DFT results

compound, space group, system, method, remark, result
NaSbP₂S₆, "P2₁, monoclinic", free holes, HSE06 + spin-orbit coupling, -, thermoelectric power at 600 K and a carrier density of 1e+18 cm⁻³ 718 uV/K; thermoelectric power at 600 K and a carrier density of 1e+19 cm⁻³ 520 uV/K; thermoelectric power at 600 K and a carrier density of 1e+20 cm⁻³ 324 uV/K; thermoelectric power at 600 K and a carrier density of 1e+21 cm⁻³ 147 uV/K
CuSe₂Cl, "P2₁/c, monoclinic", electrons in the conduction band, r2SCAN + spin-orbit coupling, "The undoped crystal's own electrons and holes change the coefficient by 10 μV/K or more up to 10¹⁸ per cm³ at 600 K and up to 10¹⁹ at 900 K, and the second set's often at heavier doping and lower temperature too. Those values hang on the gap, and on giving electrons and holes the same relaxation time. r2SCAN usually makes a gap too narrow. HSE06 gives these bands a gap of 1.52 eV", thermoelectric power at 600 K and a carrier density of 1e+18 cm⁻³ -547 uV/K; thermoelectric power at 600 K and a carrier density of 1e+19 cm⁻³ -395 uV/K; thermoelectric power at 600 K and a carrier density of 1e+20 cm⁻³ -210 uV/K; thermoelectric power at 600 K and a carrier density of 1e+21 cm⁻³ -78 uV/K
RbSr₄(BO₃)₃, "Ama2, orthorhombic", electrons in the conduction band, r2SCAN + spin-orbit coupling, -, thermoelectric power at 600 K and a carrier density of 1e+18 cm⁻³ -490 uV/K; thermoelectric power at 600 K and a carrier density of 1e+19 cm⁻³ -295 uV/K; thermoelectric power at 600 K and a carrier density of 1e+20 cm⁻³ -123 uV/K
Sr5Bi2Te2S6, P-3m1, electrons, r2SCAN + spin-orbit coupling, "The undoped crystal's own electrons and holes change the coefficient by 10 μV/K or more up to 10¹⁸ per cm³ at 600 K and up to 10¹⁸ at 900 K, and the second set's often at heavier doping and lower temperature too. Those values hang on the gap, and on giving electrons and holes the same relaxation time. r2SCAN usually makes a gap too narrow. HSE06 gives these bands a gap of 0.61 eV", thermoelectric power at 600 K and a carrier density of 1e+18 cm⁻³ -355 uV/K; thermoelectric power at 600 K and a carrier density of 1e+19 cm⁻³ -174 uV/K; thermoelectric power at 600 K and a carrier density of 1e+20 cm⁻³ -67 uV/K
thallium(I) arsenate, "P6₃, hexagonal", free holes, r2SCAN + spin-orbit coupling, -, thermoelectric power at 600 K and a carrier density of 1e+18 cm⁻³ 717 uV/K; thermoelectric power at 600 K and a carrier density of 1e+19 cm⁻³ 519 uV/K; thermoelectric power at 600 K and a carrier density of 1e+20 cm⁻³ 321 uV/K; thermoelectric power at 600 K and a carrier density of 1e+21 cm⁻³ 131 uV/K
NaBH4, P42/nmc, electrons, r2SCAN + spin-orbit coupling, -, thermoelectric power at 600 K and a carrier density of 1e+18 cm⁻³ -619 uV/K; thermoelectric power at 600 K and a carrier density of 1e+19 cm⁻³ -422 uV/K; thermoelectric power at 600 K and a carrier density of 1e+20 cm⁻³ -241 uV/K; thermoelectric power at 600 K and a carrier density of 1e+21 cm⁻³ -108 uV/K
SrMg₂WN₄, "Pmn2₁, orthorhombic", electrons in the conduction band, r2SCAN + spin-orbit coupling, -, thermoelectric power at 600 K and a carrier density of 1e+18 cm⁻³ -579 uV/K; thermoelectric power at 600 K and a carrier density of 1e+19 cm⁻³ -382 uV/K; thermoelectric power at 600 K and a carrier density of 1e+20 cm⁻³ -191 uV/K; thermoelectric power at 600 K and a carrier density of 1e+21 cm⁻³ -59 uV/K
ordered Mg₀.₂₅Zn₀.₇₅Se, "P4̄3m, cubic", free holes, HSE06 + spin-orbit coupling, -, thermoelectric power at 600 K and a carrier density of 1e+18 cm⁻³ 621 uV/K; thermoelectric power at 600 K and a carrier density of 1e+19 cm⁻³ 423 uV/K; thermoelectric power at 600 K and a carrier density of 1e+20 cm⁻³ 234 uV/K; thermoelectric power at 600 K and a carrier density of 1e+21 cm⁻³ 95 uV/K
RbGeIO₆, "P312, trigonal", free holes, r2SCAN + spin-orbit coupling, "The holes are so heavy that they may hop rather than move in bands, which the calculation assumes", thermoelectric power at 600 K and a carrier density of 1e+18 cm⁻³ 896 uV/K; thermoelectric power at 600 K and a carrier density of 1e+19 cm⁻³ 697 uV/K; thermoelectric power at 600 K and a carrier density of 1e+20 cm⁻³ 499 uV/K; thermoelectric power at 600 K and a carrier density of 1e+21 cm⁻³ 299 uV/K
Sc3AlO6, R-3, electrons, HSE06 + spin-orbit coupling, -, thermoelectric power at 600 K and a carrier density of 1e+18 cm⁻³ -771 uV/K; thermoelectric power at 600 K and a carrier density of 1e+19 cm⁻³ -573 uV/K; thermoelectric power at 600 K and a carrier density of 1e+20 cm⁻³ -377 uV/K; thermoelectric power at 600 K and a carrier density of 1e+21 cm⁻³ -196 uV/K
Sr3TiO5, I4/mcm, holes, r2SCAN + spin-orbit coupling, -, thermoelectric power at 600 K and a carrier density of 1e+18 cm⁻³ 818 uV/K; thermoelectric power at 600 K and a carrier density of 1e+19 cm⁻³ 620 uV/K; thermoelectric power at 600 K and a carrier density of 1e+20 cm⁻³ 421 uV/K; thermoelectric power at 600 K and a carrier density of 1e+21 cm⁻³ 222 uV/K
cubic BaZrO3, Pm-3m, holes, r2SCAN + spin-orbit coupling, -, thermoelectric power at 600 K and a carrier density of 1e+18 cm⁻³ 818 uV/K; thermoelectric power at 600 K and a carrier density of 1e+19 cm⁻³ 620 uV/K; thermoelectric power at 600 K and a carrier density of 1e+20 cm⁻³ 422 uV/K; thermoelectric power at 600 K and a carrier density of 1e+21 cm⁻³ 226 uV/K
Sr₄Ta₂O₉, "P6₃/m, hexagonal", free holes, r2SCAN + spin-orbit coupling, "The holes are so heavy that they may hop rather than move in bands, which the calculation assumes", thermoelectric power at 600 K and a carrier density of 1e+18 cm⁻³ 804 uV/K; thermoelectric power at 600 K and a carrier density of 1e+19 cm⁻³ 606 uV/K; thermoelectric power at 600 K and a carrier density of 1e+20 cm⁻³ 407 uV/K; thermoelectric power at 600 K and a carrier density of 1e+21 cm⁻³ 207 uV/K
Ba₃Ti₂O₇, "Fmm2, orthorhombic", free holes, HSE06 + spin-orbit coupling, -, thermoelectric power at 600 K and a carrier density of 1e+18 cm⁻³ 841 uV/K; thermoelectric power at 600 K and a carrier density of 1e+19 cm⁻³ 643 uV/K; thermoelectric power at 600 K and a carrier density of 1e+20 cm⁻³ 444 uV/K; thermoelectric power at 600 K and a carrier density of 1e+21 cm⁻³ 246 uV/K
Ag2InAlSe4, I-4, electrons, r2SCAN + spin-orbit coupling, -, thermoelectric power at 600 K and a carrier density of 1e+18 cm⁻³ -327 uV/K; thermoelectric power at 600 K and a carrier density of 1e+19 cm⁻³ -150 uV/K; thermoelectric power at 600 K and a carrier density of 1e+20 cm⁻³ -48 uV/K
GeBr₂F₁₀, "P2₁/c, monoclinic", electrons in the conduction band, r2SCAN + spin-orbit coupling, -, thermoelectric power at 600 K and a carrier density of 1e+18 cm⁻³ -686 uV/K; thermoelectric power at 600 K and a carrier density of 1e+19 cm⁻³ -488 uV/K; thermoelectric power at 600 K and a carrier density of 1e+20 cm⁻³ -292 uV/K; thermoelectric power at 600 K and a carrier density of 1e+21 cm⁻³ -114 uV/K
Bi2In2Se5, P-3m1, holes, HSE06 + spin-orbit coupling, -, thermoelectric power at 600 K and a carrier density of 1e+18 cm⁻³ 13 uV/K; thermoelectric power at 600 K and a carrier density of 1e+19 cm⁻³ 13 uV/K; thermoelectric power at 600 K and a carrier density of 1e+20 cm⁻³ 17 uV/K; thermoelectric power at 600 K and a carrier density of 1e+21 cm⁻³ 26 uV/K
calcium ferrite-type magnesium aluminate, -, free holes, HSE06 + spin-orbit coupling, -, thermoelectric power at 600 K and a carrier density of 1e+18 cm⁻³ 816 uV/K; thermoelectric power at 600 K and a carrier density of 1e+19 cm⁻³ 618 uV/K; thermoelectric power at 600 K and a carrier density of 1e+20 cm⁻³ 420 uV/K; thermoelectric power at 600 K and a carrier density of 1e+21 cm⁻³ 223 uV/K
Ba2AgBi, Fm-3m, electrons, r2SCAN + spin-orbit coupling, "The undoped crystal's own electrons and holes change the coefficient by 10 μV/K or more up to 10¹⁸ per cm³ at 300 K, up to 10¹⁹ at 600 K and up to 10²⁰ at 900 K, and the second set's often at heavier doping and lower temperature too. Those values hang on the gap, and on giving electrons and holes the same relaxation time. r2SCAN usually makes a gap too narrow. HSE06 gives these bands a gap of 0.23 eV", thermoelectric power at 600 K and a carrier density of 1e+18 cm⁻³ -54 uV/K; thermoelectric power at 600 K and a carrier density of 1e+19 cm⁻³ -188 uV/K; thermoelectric power at 600 K and a carrier density of 1e+20 cm⁻³ -178 uV/K; thermoelectric power at 600 K and a carrier density of 1e+21 cm⁻³ -47 uV/K
As, Cmce, holes, HSE06 + spin-orbit coupling, -, thermoelectric power at 600 K and a carrier density of 1e+18 cm⁻³ 44 uV/K; thermoelectric power at 600 K and a carrier density of 1e+19 cm⁻³ 259 uV/K; thermoelectric power at 600 K and a carrier density of 1e+20 cm⁻³ 120 uV/K
FeSe2, Pa-3, electrons, HSE06 + spin-orbit coupling, -, thermoelectric power at 600 K and a carrier density of 1e+18 cm⁻³ -475 uV/K; thermoelectric power at 600 K and a carrier density of 1e+19 cm⁻³ -280 uV/K; thermoelectric power at 600 K and a carrier density of 1e+20 cm⁻³ -113 uV/K
Cu2CdGeTe4, I-42m, holes, HSE06 + spin-orbit coupling, -, thermoelectric power at 600 K and a carrier density of 1e+18 cm⁻³ 433 uV/K; thermoelectric power at 600 K and a carrier density of 1e+19 cm⁻³ 326 uV/K; thermoelectric power at 600 K and a carrier density of 1e+20 cm⁻³ 151 uV/K; thermoelectric power at 600 K and a carrier density of 1e+21 cm⁻³ 55 uV/K
BaSrZnAs2, Cmc21, holes, r2SCAN + spin-orbit coupling, "The undoped crystal's own electrons and holes change the coefficient by 10 μV/K or more up to 10¹⁸ per cm³ at 900 K, and the second set's often at heavier doping and lower temperature too. Those values hang on the gap, and on giving electrons and holes the same relaxation time. r2SCAN usually makes a gap too narrow. HSE06 gives these bands a gap of 1.08 eV", thermoelectric power at 600 K and a carrier density of 1e+18 cm⁻³ 532 uV/K; thermoelectric power at 600 K and a carrier density of 1e+19 cm⁻³ 338 uV/K; thermoelectric power at 600 K and a carrier density of 1e+20 cm⁻³ 175 uV/K; thermoelectric power at 600 K and a carrier density of 1e+21 cm⁻³ 69 uV/K
KMgP₃O₉, "P6̄c2, hexagonal", free holes, r2SCAN + spin-orbit coupling, -, thermoelectric power at 600 K and a carrier density of 1e+18 cm⁻³ 764 uV/K; thermoelectric power at 600 K and a carrier density of 1e+19 cm⁻³ 565 uV/K; thermoelectric power at 600 K and a carrier density of 1e+20 cm⁻³ 367 uV/K; thermoelectric power at 600 K and a carrier density of 1e+21 cm⁻³ 169 uV/K